Computed values

Task: estimate the HSE06 result for the complex formed by substitutional Mg on the Hf site and substitutional W on the Hf site (Mg_Hf–W_Hf) in monoclinic hafnium dioxide (charge -1, spin 1/2, about C1 symmetry, nucleus: W with 7 O at 1.86 to 2.22 Å, part of the defect and with the most spin).
Answer: net spin on the atom (in its Voronoi cell) 0.760 electrons, net s spin on the atom (in its PAW sphere) 0.042 electrons, net p spin on the atom (in its PAW sphere) 0.003 electrons, net d spin on the atom (in its PAW sphere) 0.733 electrons and net f spin on the atom (in its PAW sphere) 0.001 electrons